DFT results

DFT-r2SCAN gives the (103) surface of Sr₃Cu₂Sc₂O₅S₂ (space group I4/mmm, #139) a surface energy of 0.91 J m-2.

DFT-r2SCAN gives LiBaSb (space group P63/mmc) a ΔEf of -1.15 eV/atom.

DFT-r2SCAN gives LaBN₂ (space group P-1, #2) a ΔEf of -1.56 eV/atom.

DFT-r2SCAN gives the (100) surface of Sr₆Al₇O₁₆ (space group I-43d, #220) an Ead (intact CH₄, r2SCAN) of -0.28 eV.

the study of a defect in DD-RSH-CAM (with r2SCAN+rVV10's lattice and size correction) predicts that a Ge antisite on the Ag site in Ag₂HgGeTe₂Se₂ (space group C2, #5) has a DD-RSH-CAM depth of the defect's deepest level from the nearer band edge of 0.25 eV.

RPBE gives the (001) surface of YNiBiO (space group P4/nmm) a RPBE adsorption energy of H of -0.72 eV.

DFT-r2SCAN gives Gd₂USe₅ (space group Pnma, #62) a ΔEf of -1.91 eV/atom.

DFT-r2SCAN predicts that interstitial He in Sc8C3N (space group R-3m) has a He–host binding energy for a single guest atom of -1.63 eV, a relaxation volume of one He interstitial of 5.9 Å3 and a change in total cell magnetisation on addition of one helium atom of 0.90 μ_B.